Q: What does Boltzmann equation in PET-OMat, on a structure that the potential relaxed and DFT didn't give for Fe4Mn3P6O24 (space group No. 2) (temperature: 300)?
A: The off-diagonal fraction κOD/κL at 300 K (phonon Boltzmann transport, MLFF) is 23.26 %, the 4-phonon scattering normalised by total scattering for heat-transporting modes at 300 K (phonon Boltzmann equation, MLFF) is 8.7 %, the phonon MFP at 50% of cumulative κL at 300 K from the Boltzmann transport equation with an MLIP is 12.6 nm, the aa component of the lattice thermal conductivity tensor at 300 K (phonon Boltzmann equation, ML interatomic potential) is 2.32 W/mK, the κL along b at 300 K (BTE, MLIP) is 2.02 W/mK and the lattice thermal conductivity along the c axis at 300 K (BTE, MLIP) is 2.10 W/mK.

Q: What does Boltzmann equation in PET-MAD, on a structure that the potential relaxed and DFT didn't give for Ca2Hf7O16 (space group R-3) (temperature: 300)?
A: The off-diagonal fraction κOD/κL at 300 K (phonon Boltzmann transport, MLFF) is 10.44 %, the 4-phonon scattering normalised by total scattering for heat-transporting modes at 300 K (phonon Boltzmann equation, MLFF) is 2.9 %, the phonon MFP at 50% of cumulative κL at 300 K from the Boltzmann transport equation with an MLIP is 46.0 nm, the aa component of the lattice thermal conductivity tensor at 300 K (phonon Boltzmann equation, ML interatomic potential) is 5.70 W/mK, the κL along b at 300 K (BTE, MLIP) is 5.70 W/mK and the lattice thermal conductivity along the c axis at 300 K (BTE, MLIP) is 5.18 W/mK.

Task: estimate the Boltzmann equation in PET-MAD, on a structure that the potential relaxed and DFT didn't result for GaZnAsS (space group No. 160) (temperature: 300, grain: 20).
Answer: off-diagonal fraction κOD/κL at 300 K (phonon Boltzmann transport, MLFF) 0.68 %, 4-phonon scattering normalised by total scattering for heat-transporting modes at 300 K (phonon Boltzmann equation, MLFF) 10.0 %, phonon MFP at 50% of cumulative κL at 300 K from the Boltzmann transport equation with an MLIP 184.1 nm, aa component of the lattice thermal conductivity tensor at 300 K (phonon Boltzmann equation, ML interatomic potential) 19.46 W/mK, κL along b at 300 K (BTE, MLIP) 19.46 W/mK and lattice thermal conductivity along the c axis at 300 K (BTE, MLIP) 19.42 W/mK

Q: What does Boltzmann equation in PET-MAD, on a structure that the potential relaxed and DFT didn't give for AlSiTe (space group No. 166) (temperature: 300)?
A: The off-diagonal fraction κOD/κL at 300 K (phonon Boltzmann transport, MLFF) is 0.16 %, the 4-phonon scattering normalised by total scattering for heat-transporting modes at 300 K (phonon Boltzmann equation, MLFF) is 7.6 %, the phonon MFP at 50% of cumulative κL at 300 K from the Boltzmann transport equation with an MLIP is 198.1 nm, the aa component of the lattice thermal conductivity tensor at 300 K (phonon Boltzmann equation, ML interatomic potential) is 36.83 W/mK, the κL along b at 300 K (BTE, MLIP) is 36.83 W/mK and the lattice thermal conductivity along the c axis at 300 K (BTE, MLIP) is 2.82 W/mK.

Task: estimate the Boltzmann equation in PET-MAD, on a structure that the potential relaxed and DFT didn't result for CdCa3O4 (space group No. 59) (temperature: 300).
Answer: off-diagonal fraction κOD/κL at 300 K (phonon Boltzmann transport, MLFF) 2.31 %, 4-phonon scattering normalised by total scattering for heat-transporting modes at 300 K (phonon Boltzmann equation, MLFF) 7.1 %, phonon MFP at 50% of cumulative κL at 300 K from the Boltzmann transport equation with an MLIP 110.7 nm, aa component of the lattice thermal conductivity tensor at 300 K (phonon Boltzmann equation, ML interatomic potential) 26.55 W/mK, κL along b at 300 K (BTE, MLIP) 10.81 W/mK and lattice thermal conductivity along the c axis at 300 K (BTE, MLIP) 9.70 W/mK

Q: What does Boltzmann equation in PET-MAD, on a structure that the potential relaxed and DFT didn't give for orthorhombic zinc germanium nitride (space group No. 33) (temperature: 300)?
A: The off-diagonal fraction κOD/κL at 300 K (phonon Boltzmann transport, MLFF) is 0.34 %, the 4-phonon scattering normalised by total scattering for heat-transporting modes at 300 K (phonon Boltzmann equation, MLFF) is 3.9 %, the phonon MFP at 50% of cumulative κL at 300 K from the Boltzmann transport equation with an MLIP is 459.5 nm, the aa component of the lattice thermal conductivity tensor at 300 K (phonon Boltzmann equation, ML interatomic potential) is 67.80 W/mK, the κL along b at 300 K (BTE, MLIP) is 64.08 W/mK and the lattice thermal conductivity along the c axis at 300 K (BTE, MLIP) is 73.13 W/mK.

Q: What does Boltzmann equation in PET-MAD, on a structure that the potential relaxed and DFT didn't give for Sn2Be2AsP3 (space group No. 5) (temperature: 300)?
A: The off-diagonal fraction κOD/κL at 300 K (phonon Boltzmann transport, MLFF) is 0.00 %, the 4-phonon scattering normalised by total scattering for heat-transporting modes at 300 K (phonon Boltzmann equation, MLFF) is 6.0 %, the phonon MFP at 50% of cumulative κL at 300 K from the Boltzmann transport equation with an MLIP is 387.0 nm, the aa component of the lattice thermal conductivity tensor at 300 K (phonon Boltzmann equation, ML interatomic potential) is 25.40 W/mK, the κL along b at 300 K (BTE, MLIP) is 25.18 W/mK and the lattice thermal conductivity along the c axis at 300 K (BTE, MLIP) is 25.52 W/mK.

Q: What does Boltzmann equation in PET-MAD, on a structure that the potential relaxed and DFT didn't give for Ga4TeSe3 (space group No. 186) (temperature: 300, grain: 20)?
A: The off-diagonal fraction κOD/κL at 300 K (phonon Boltzmann transport, MLFF) is 0.00 %, the 4-phonon scattering normalised by total scattering for heat-transporting modes at 300 K (phonon Boltzmann equation, MLFF) is 7.0 %, the phonon MFP at 50% of cumulative κL at 300 K from the Boltzmann transport equation with an MLIP is 112.6 nm, the aa component of the lattice thermal conductivity tensor at 300 K (phonon Boltzmann equation, ML interatomic potential) is 22.15 W/mK, the κL along b at 300 K (BTE, MLIP) is 22.15 W/mK and the lattice thermal conductivity along the c axis at 300 K (BTE, MLIP) is 0.70 W/mK.